Q: What does DFT (PBEsol) give for Zn diffusion along the coincidence interface of Cu(111) with bcc Ta(110) (14:10 interface supercell, azimuthal rotation 10.2°, misfit strain of 3.1% and -2.7% taken up by Ta) (remark: the same calculation in r2SCAN missed its lab check; an idealized interface)?
A: The segregation energy, E_seg, with respect to the most stable bulk site in Cu (negative for attraction) is -0.06 eV.

Q: What does transition-state theory on rev-vdW-DF2//r2SCAN+rVV10 give for the reaction OH* + N2H4 → NHNH2* + H2O (surface group's replacement) on OH-terminated anatase TiO2(001) with 4.7 terminal OH groups per nm² (surface supercell of 1.28 nm²) (remark: not checked against measurements; a barrierless path may exist; the products lie above the transition state)?
A: The log10 of the rate constant in s⁻¹ from the adsorbed state at 300 °C is 7.4 and the log10 of the rate constant in s⁻¹ from the adsorbed state at 400 °C is 8.2.

Q: What does DFT (r2SCAN) give for an O atom (bonded to 1 In and 2 Ga; 2.99 Å from the defect) at an O vacancy holding one H (charge -1; as H on metal; the missing O was bonded to 3 In and 1 Ga; nearest metals In at 1.6 Å, Ga at 1.7 Å, In at 2.4 Å, In at 2.4 Å and Ga at 3.6 Å) in amorphous InGaO_x (In/Ga = 1/1) (remark: such values missed their lab check; a learned potential made the glass; metals trap two of the electrons, and in HSE06 such forms are almost never as stable as charge +1)?
A: The ¹⁷O quadrupole coupling C_Q (eQV_zz/h) is 6.28 MHz and the electric-field-gradient (EFG) asymmetry η is 0.45.

Task: estimate the RPBE result for bulk diffusion of H in Mo (remark: the same calculation in r2SCAN missed its lab check).
Answer: energy of substitutional H above the most favourable H configuration there 1.80 eV and relative stability of the H interstitial (energy above the lowest-energy H state there) 0.00 eV

Task: estimate the LC-ωPBE-D3(BJ)/SMD//B3LYP-D4 result for the reaction Si(CH2CH2CF3)(CH3)2-OSiH3 + OH⁻ (aqueous Si–O cleavage, cluster model for silylated oxides or low-k films) (associative attack at 1 molar etchant, with 3 more water molecules included explicitly) (remark: this method missed its lab check).
Answer: ΔG‡(25 °C, largest rise from reactants or any earlier minimum) 80.0 kJ mol⁻¹ and common logarithm of the transition-state theory (TST) rate per bond per second in 1 molar etchant at 25 °C -1.2

Q: What does RPBE give for a cluster of 3 Mn atoms on the bare TaC(100) surface (prior to any reaction with the substrate) (remark: the same calculation in r2SCAN+rVV10 missed its lab check; its magnetic state differs between methods)?
A: The heaped or upright minus flat-lying energy difference is 0.44 eV.

Task: estimate the DFT (PBEsol) result for aluminum atoms randomly occupying yttrium lattice sites in AlY (Cmcm, orthorhombic) (Y-site fraction 12%, overall site fraction 6.2/100) (remark: even the perfect host changes shape in PBEsol, so it may not keep this structure; the lattice partly rebuilt itself on relaxing; a cell changed shape, which a film might not allow).
Answer: density 3.94 g cm⁻³ and volume change relative to the perfect crystal with the same number of lattice sites (uncertainty at least 0.5 percentage points) -7.7 %

Q: What does optB86b-vdW on r2SCAN geometries give for ruthenium diffusing by the vacancy mechanism in Al3Ni2 (P-3m1, trigonal) (substitutional on the Al site, paired with V_Al) (remark: not checked against measurements; activation energies built on it missed their lab check)?
A: The E_m in the (001) plane is 1.38 eV, the upper bound on the migration barrier for three-dimensional diffusion is 1.45 eV and the E_saddle,max (solute hops) − E_min (solute–vacancy pair) is 1.40 eV.

Task: estimate the optB86b-vdW on r2SCAN geometries result for Zr migration by the vacancy mechanism in MoSi2 (I4/mmm) (on Mo's site, paired with a vacancy of Mo) (remark: not checked against measurements; may not be converged with the cell's size).
Answer: E_b(solute–vacancy), with E_b > 0 for attraction 0.09 eV

Q: What does G₀W₀@r2SCAN + r2SCAN relaxation energies give for the silver interstitial in tetragonal O3PbTi (remark: a lower state may be missing; less sure for a partly filled d or f shell; the host's gap is unsure; not converged with the cell's size; not checked against measurements)?
A: The (+1/+3) charge transition level above the VBM is 0.59 eV.

Q: What does PBEsol ΔSCF on r2SCAN geometries give for the complex formed by a missing arsenic atom and zinc on the gallium site in CuAu-type As2GaIn (In and Ga in alternate (001) planes (the real alloy is mostly random), charge 0, atom: Zn with 3 As at 2.39 to 2.40 Å, part of the defect) (remark: such values missed their lab check, which had only other elements; one k-point can split like atoms by about 0.3 eV)?
A: The Zn 2p BE shift referenced to the zinc-on-gallium defect with charge -1 is 0.62 eV.

Task: estimate the RPBE//r2SCAN+rVV10 result for the etch reaction CuCl(s) + CF3COOH(g) → Cu(CF3COO)(g) + HCl(g) of CuCl(s) (F-43m) (remark: only r2SCAN+rVV10 has a lab check's verdict).
Answer: total reaction energy per atom removed 2.05 eV

Q: What does PBEsol ΔSCF on r2SCAN+rVV10 geometries give for a C atom (bonded to 3 H and Pt; C-Pt 2.07 Å) of intact adsorbed Pt(MeCp)Me3 on clean GaN(10-10) slab (coverage 1.01 × 10¹⁴ cm⁻²) (remark: not checked against measurements; partly dissociated, with a bond stretched by over 18%; at best metastable, as a reacted form is lower)?
A: The core-level C 1s binding-energy shift (relative to C bonded to 3 H and Pt in gaseous Pt(MeCp)Me3) is -0.03 eV.

Q: What does G0W0@ωB97X-D3(BJ)//ωB97X-D3(BJ) give for gaseous Sb(OEt)2 (name: diethoxoantimony) (remark: not checked against measurements)?
A: The binding energy of occupied level 13 counted down from the HOMO, degenerate levels counted once is 15.0 eV, the binding energy of occupied level 14 counted down from the HOMO, degenerate levels counted once is 15.7 eV, the binding energy of occupied level 15 counted down from the HOMO, degenerate levels counted once is 15.8 eV, the binding energy of occupied level 16 counted down from the HOMO, degenerate levels counted once is 16.1 eV, the binding energy of occupied level 17 counted down from the HOMO, degenerate levels counted once is 17.6 eV and the binding energy of occupied level 18 counted down from the HOMO, degenerate levels counted once is 17.9 eV.

Task: estimate the HSE06 on r2SCAN geometries result for an O atom (bonded to 4 In; 3.06 Å from the defect) at an O vacancy holding two H (charge 0; as two H on metals; the missing O was bonded to 3 In and 1 Zn; nearest metals In at 2.0 Å, In at 2.1 Å, In at 2.4 Å, Zn at 2.7 Å and In at 3.3 Å) in amorphous InZnO_x (In/Zn = 2/1) (remark: such values missed their lab check; a learned potential made the glass; the sign means little, as η is near 1).
Answer: ¹⁷O quadrupole coupling C_Q (eQV_zz/h) 1.07 MHz

Q: What does harmonic transition-state theory on r2SCAN+rVV10//rev-vdW-DF2 give for CH3CH(CH3)OH* → CH3C(CH3)OH* + H* on Rh(111) with 1.3 hfac ligands per nm² preadsorbed (1.57 nm² cell, hfac: hexafluoroacetylacetonate) (remark: the same calculation in rev-vdW-DF2 missed its lab check on clean surfaces' barriers; the slab's lower magnetic state isn't used; may be too fast, as any rise to the separated fragments isn't counted)?
A: The log10 k_f(200 °C) in s⁻¹ is 4.0, the log10 k_f(300 °C) in s⁻¹ is 5.6 and the log10 k_f(400 °C) in s⁻¹ is 6.8.

Q: What does DFT (r2SCAN) give for Ba on Hf's site next to Ta on Hf's site in monoclinic HfO2 (P21/c) (charge -1)?
A: The net atomic charge from Bader analysis for one O atom 3.2 Å from the center of the defect is -1.32 e, the O Bader charge averaged over 2 atoms located 3.4 Å from the center of the defect is -1.34 e, the net atomic charge from Bader analysis for one Hf atom 3.7 Å from the center of the defect is 2.61 e, the net atomic charge from Bader analysis for one O atom 3.7 Å from the center of the defect is -1.33 e, the O Bader charge averaged over 2 atoms located 3.8 Å from the center of the defect is -1.32 e and the net atomic charge from Bader analysis for one O atom 4.1 Å from the center of the defect is -1.35 e.

Q: What does DFT (r2SCAN) give for nickel on the aluminum site in rhombohedral perovskite AlLaO3 (most favourable atomic arrangement for each defect charge) (remark: rough, as the host's stress is far from linear; the supercell may bias an open shell's anisotropy; not checked against measurements)?
A: The strain derivative of the formation energy in charge state 0 under tensile biaxial strain in the (001) plane is -52 meV/%, the strain sensitivity of the defect formation energy under [100] uniaxial tensile stress, signed minimum over orientations (q = 0) is -25 meV/% and the strain derivative of the defect formation energy for uniaxial stress along [100] (tensile strain positive), charge state 0, maximum over defect orientations is 2 meV/%.

Task: estimate the ωB97M-V/SMD//B3LYP-D4 result for the aqueous cleavage of the Sn-O bond of Sn(CH3)(OH)2-OSn(OH)2CH3 (a cluster model of a tin-oxo resist) by HF2⁻ with NH4⁺ (3 further explicit waters, etchant at 1 mol/L, its parts already together, a path on which the metal first binds the new group) (remark: this method missed its lab check; includes the metal's uptake of water; the metal may hold too few waters; forms with a further bridge, which can be much lower, were left out).
Answer: E_rel(Int3) vs. separated reactants, bond unbroken, new non-aqua group on the metal -145.1 kJ mol⁻¹, electronic energy of TS4 (Sn–O bond cleavage) relative to the separated reactants -119.1 kJ mol⁻¹ and electronic energy of the post-reaction complex with respect to the separated reactants -140.2 kJ mol⁻¹

Task: estimate the r2SCAN+rVV10 result for the reaction In-O + H2S → In-SH + H-O of one molecule with one In-O bond in amorphous InGaZnO4 (at one 2.23 Å bond picked for a low transition state, with the attacked In bonded to 6 O, and the leaving O to 1 Ga, 2 Zn and 1 In at angles of 95°, 123° and 126° to the bond) (remark: a learned potential made the glass; other bonds change too; the molecule falls apart with no barrier).
Answer: ZPE(products) − ZPE(free reactant molecule) − ZPE(empty glass) 0.19 eV

Q: What does LDA on r2SCAN+rVV10 geometries give for a shorted capacitor of wurtzite Al0.67Sc0.33N (0001) between Pt(111) electrodes (8 cation planes thick, ordered alloy with zigzag chains of the rarer cation, fcc Pt strained to fit the film, abrupt single-domain model, with Ta in place of the metal of the electrode's first plane at its top interface, at the top electrode) (remark: the same calculation in r2SCAN+rVV10 missed its lab check; an electrode reconstructed; includes any change in the interface's bonding)?
A: The change in electron Schottky barrier height on polarization reversal (P away from minus toward the electrode) is -0.89 eV.

Q: What does r2SCAN + T-matrix and Boltzmann transport give for niobium on the indium site in AsIn (1 × 10²⁰ cm⁻³ defects in the +1 charge state, 1 unpaired electron each, excluding scattering by free carriers) (remark: this method missed its lab check on dopants that give free carriers; the defect's scattering is probably a little low; leaves out scattering by the defect's spin or reorientation; the host's gap nearly or wholly closes in this functional; sensitive to a small gap between the defect's levels)?
A: The reduction in lattice thermal conductivity at 300 K is 38 % and the increase in thermal resistivity at 300 K is 26 m K/kW.

Task: estimate the r2SCAN+rVV10 result for the etch step (*N)(*O)2Si(NH2) + HF(g) + NH3(g) → (*N)(*O)SiF(NH2) + *OH + NH3(g) (HF breaking the Si-O back bond, with NH3 as the proton's relay) on amorphous Si2N2O surface with 1.7 NH2/nm², 3.4 OH/nm² and 3.4 NH/nm² (Si site, starting coordination 2 O (1.63, 1.64 Å) + 2 N (1.71, 1.72 Å), rupture of the 1.63 Å bond, lateral cell area 1.18 nm²) (remark: not checked against measurements; one patch of a glass that a learned potential made; one site of one small amorphous model; the surface is metastable, as it has a lower form).
Answer: reaction energy from separated reactants to separated products at the most favorable site found -0.65 eV

Task: estimate the rev-vdW-DF2 result for the band of the Si-O stretch of OH bonded to Si (mixed with the bend of OH bonded to Si; motion of the slab's own bonds; the 2nd highest in wavenumber of 3 such; 3 modes per cell) at the reacting site after the step O-H* + SiPh(OMe)3 → O-SiPh(OMe)2* + MeOH on α-cristobalite SiO2(101) with 4.9 single silanols per nm² (1.6 nm² cell) (remark: not checked against measurements; the product may have lower forms).
Answer: surface-normal component of the infrared intensity per cell 130 km/mol

Q: What does HSE06-D3//r2SCAN+rVV10 give for SiH2I2 adsorbed on monolayer WSe2 (freestanding) (intact molecule, surface coverage 0.66 nm^-2) (remark: not checked against measurements)?
A: The energy of adsorption, negative when adsorption is favorable is -0.85 eV.

Q: What does LAK ΔSCF on r2SCAN geometries give for an In atom (with a share of the trapped electrons; neighbours O at 2.08, 2.19, 2.25 and 2.64 Å; nearest metal Ga at 2.58 Å; 3.75 Å from the defect) at interstitial H (charge -1; as a hydroxyl; nearest metals Zn at 2.4 Å, Ga at 2.5 Å, Ga at 2.5 Å, Ga at 2.6 Å and Zn at 3.3 Å) in amorphous In-Ga-Zn oxide (In:Ga:Zn = 2:1:3) (remark: not checked against measurements; a learned potential made the glass; metals trap two of the electrons, and in HSE06 such forms are almost never as stable as charge +1; includes a lasting rearrangement of the glass; without the cell's charged background, about 0.2 eV higher per unit of positive charge)?
A: The XPS chemical shift ΔE_b of the In 3d level relative to its mean in the defect-free film is -0.30 eV.

Q: What does HSE06 (partly with r2SCAN force constants) + T-matrix and Boltzmann transport give for palladium on the silicon site in 4H-CSi (polytype 4H, site Si_h, q = +2, carrier scattering excluded, direction-averaged) (remark: the same calculation in r2SCAN missed its lab check on dopants that give free carriers; the defect's scattering is probably a little low; from a small supercell, whose images affect the defect strongly)?
A: The 300 K lattice thermal conductivity at a defect density of 1E17 cm-3 is 465 W/(m K), the lattice component of the thermal conductivity at 300 K with 1 × 10¹⁸ defects per cm³ is 428 W/(m K), the phononic thermal conductivity at 300 K with 1 × 10¹⁹ defects per cubic centimetre is 331 W/(m K) and the phonon thermal conductivity at 300 K and a defect density of 1 × 10²⁰ cm⁻³ is 169 W/(m K).

Task: estimate the DFT (r2SCAN) result for a Zn atom (bonded to 4 O; 3.75 Å from the defect) at interstitial H (charge +1; as a hydroxyl; nearest metals Zn at 2.4 Å, Zn at 2.4 Å, Zn at 2.6 Å, Zn at 2.6 Å and In at 2.7 Å) in amorphous InZnO_x (In/Zn = 1/5) (remark: such values missed their lab check; a learned potential made the glass).
Answer: ⁶⁷Zn C_Q 10.1 MHz and electric-field-gradient (EFG) asymmetry η 0.73

Task: estimate the r2SCAN molecular dynamics result for one impact of a neutral 50 eV Ar atom on freely suspended single-layer graphene (projectile launched perpendicular to the surface, aimed to miss one top-layer carbon atom by 0.76 Å and another by 0.86 Å, 0 K target, depths taken from the highest host atom, negative above it) (remark: one trajectory, not a mean).
Answer: total kinetic energy of the slab atoms after 0.8 fs 0.00 eV, total kinetic energy of the slab atoms after 5 fs 0.00 eV, total kinetic energy of the slab atoms after 9.2 fs 0.05 eV, total kinetic energy of the slab atoms after 13.7 fs 1.17 eV, total kinetic energy of the slab atoms after 18 fs 6.63 eV and total kinetic energy of the slab atoms after 19.3 fs 9.37 eV

Task: estimate the binary-encounter-Bethe (BEB) theory on Hartree-Fock orbitals with an ωB97M-V threshold result for gaseous BMe2(acac) (name: (acetylacetonato)dimethylborane) (remark: not checked against measurements).
Answer: total electron impact ionisation cross-section at 10 eV 0.206 Å², total electron impact ionisation cross-section at 12 eV 0.602 Å², total electron impact ionisation cross-section at 15 eV 2.03 Å², total electron impact ionisation cross-section at 20 eV 6.20 Å², total electron impact ionisation cross-section at 30 eV 13.1 Å² and total electron impact ionisation cross-section at 50 eV 19.3 Å²

Task: estimate the optB86b-vdW result for a bilayer of HfSSe (S-Hf-Se from the bottom) in AbC AbC stacking (sites lettered from the bottom, anions in capitals) (remark: not checked against measurements).
Answer: out-of-plane potential difference (top minus bottom, in vacuum) -2.7 mV, interlayer shear phonon frequency with the layers treated as rigid 15.8 cm-1 and rigid-layer breathing mode frequency 29.8 cm-1

Task: estimate the DFT (r2SCAN) result for a Zn atom (neighbours O at 1.92, 1.99 and 2.00 Å; H at 1.75 Å; nearest metal Zn at 3.02 Å; 1.75 Å from the defect) at an O vacancy holding two H (charge 0; as two H on metals; the missing O was bonded to 1 In and 3 Zn; nearest metals Zn at 1.9 Å, Zn at 2.0 Å, In at 2.1 Å, Zn at 2.7 Å and Zn at 2.9 Å) in amorphous InZnO_x (In/Zn = 1/2) (remark: not checked against measurements; a learned potential made the glass; with the core hole its sign may differ).
Answer: initial-state Zn 1s binding energy relative to the average for zinc in the defect-free film 0.95 eV and Zn 1s BE shift (initial state only, same atom, defective minus pristine) 0.65 eV